Simulation summary

Compound & System & Functional & Remark & Result \\
\hline
p(2×2) asymmetric-dimer model of clean Si(100) & one impact of a neutral 50 eV Ar atom, incident at 30° from the normal, on a line that passes 0.69 Å from Si at the top and 1.27 Å from Si 1.4 Å below the top, slab at 0 K, depths below the host's highest atom, negative above it & r2SCAN molecular dynamics & one trajectory, not a mean & distance of the incident particle from the nearest target atom 0.8 fs into the simulation 3.75 Å; distance of the incident particle from the nearest target atom 5 fs into the simulation 3.11 Å; distance of the incident particle from the nearest target atom 9.2 fs into the simulation 2.49 Å; distance of the incident particle from the nearest target atom 13.5 fs into the simulation 1.90 Å; distance of the incident particle from the nearest target atom 18.1 fs into the simulation 1.44 Å; distance of the incident particle from the nearest target atom 19.1 fs into the simulation 1.41 Å \\
reconstructed variant of F-bearing amorphous Al2O3 & one impact of a neutral 5 eV H atom, incident along the normal, on a line that passes 1.32 Å from F 0.7 Å above the top and 1.45 Å from Al 0.5 Å below the top, slab at 0 K, depths below the host's highest atom, negative above it & r2SCAN molecular dynamics & one trajectory, not a mean; a learned potential made the glass & distance of the incident particle from the nearest target atom 0.3 fs into the simulation 2.85 Å; distance of the incident particle from the nearest target atom 2.3 fs into the simulation 2.31 Å; distance of the incident particle from the nearest target atom 4.4 fs into the simulation 1.83 Å; distance of the incident particle from the nearest target atom 6.4 fs into the simulation 1.50 Å; distance of the incident particle from the nearest target atom 8.6 fs into the simulation 1.43 Å; distance of the incident particle from the nearest target atom 10.8 fs into the simulation 1.50 Å \\
pristine Mo(110) & one impact of a neutral 50 eV Ar atom, incident at 55° from the normal, on a line that passes 1.28 Å from Mo at the top and 1.59 Å from Mo at the top, slab at 0 K, depths below the host's highest atom, negative above it & r2SCAN molecular dynamics & one trajectory, not a mean & distance of the incident particle from the nearest target atom 0.8 fs into the simulation 4.24 Å; distance of the incident particle from the nearest target atom 5 fs into the simulation 3.81 Å; distance of the incident particle from the nearest target atom 9.2 fs into the simulation 3.45 Å; distance of the incident particle from the nearest target atom 13.4 fs into the simulation 3.18 Å; distance of the incident particle from the nearest target atom 17.6 fs into the simulation 3.02 Å; distance of the incident particle from the nearest target atom 21.8 fs into the simulation 2.65 Å \\
free sheet of graphene & one impact of a neutral 15 eV Ar atom, incident along the normal, on a line that passes 1.10 Å from C at the top and 1.11 Å from C at the top, slab at 0 K, depths below the host's highest atom, negative above it & r2SCAN molecular dynamics & one trajectory, not a mean & distance of the incident particle from the nearest target atom 86.9 fs into the simulation 3.75 Å \\